Simulation summary

Q: What does RS-DDH give for Al4AsSb3 [No. 115] (+1% uniaxial strain along [100])?
A: The calculated band gap is 1.4 eV.

Task: estimate the HISS result for MgMnPt4Au2N2 [No. 139] (on the lattice of MgMnNi4Au2N2).
Answer: density of states within about 0.2 eV of the Fermi level 0.236 states/eV per atom, spin polarisation near the Fermi level -6.84 % and largest spin moment on one atom 3.459 μB

Q: What does DD-r2SCANH+SOC give for Ba2TiPtO6 [Fm-3m]?
A: The calculated smallest direct gap is 2.440 eV.

Q: What does r2SCAN meta-GGA give for V2TaNbC4 [No. 47]?
A: The energy of formation is -0.6 eV/atom.

Task: estimate the HSE06 hybrid DFT result for Ag2Zn3 [R-3m].
Answer: density of states within about 0.2 eV of the Fermi level 0.192 states/eV per atom

Task: estimate the HSE06 hybrid DFT result for Cs2ZrCl6 [P-3m1] (+1.5% uniaxial strain along [1-100]).
Answer: lattice constant a 7.491 Å, lattice constant c 6.217 Å, density 3.163 g/cm³, mean distance to the nearest neighbour 2.745 Å, shortest distance from Zr to its first shell of neighbours 2.471 Å and longest distance from Zr to its first shell of neighbours 2.475 Å
In the lab, unstrained Cs2ZrCl6 (cubic, Fm-3m) shows a density of 3.33 g/cm³.

Task: estimate the r2SCAN meta-GGA result for Ni2In-type Mg2Si.
Answer: density of states within about 0.2 eV of the Fermi level 0.376 states/eV per atom, Drude plasma energy (mean over directions) 7.695 eV, Drude plasma energy (in the basal plane) 8.427 eV, Drude plasma energy (along c) 5.967 eV, resistivity times mean free path, ρλ (mean over directions) 9.813 10⁻¹⁶ Ω m² and resistivity times mean free path, ρλ (in the basal plane) 8.662 10⁻¹⁶ Ω m²

Q: What does r2SCAN meta-GGA give for Y6Cr2InN3 [No. 12] (remark: not the ground state)?
A: The calculated band gap is 0.0 eV.